Simulation summary

Within PBE0-D3(BJ), gaseous AlH3(C2H4) is found to have an Al-H internuclear separation (center-ligand) of 1.591 Å, an Al-C internuclear separation (center-ligand) of 2.501 Å, a central Al atomic charge from intrinsic atomic orbitals of 0.55 e and a Bader partial charge on the Al centre of 2.23 e. gaseous AlH(OtBu)⁻ (singlet, anion of: (tert-butoxo)hydridoaluminium) was studied in ωB97X-D3(BJ), where its centre-to-ligand Al–H distance equals 1.728 Å, its Al-O internuclear distance equals 1.790 Å and its H–Al–O valence angle equals 99 deg. Within ωB97X-D3(BJ), gaseous AlH2(iPr)⁻ (doublet, anion of: dihydrido(isopropyl)aluminium) is found to have a centre-to-ligand Al–H distance of 1.642 Å, a centre-to-ligand Al–C distance of 2.026 Å, a C–Al–H valence angle of 110 deg and a θ(H–Al–H) of 111 deg.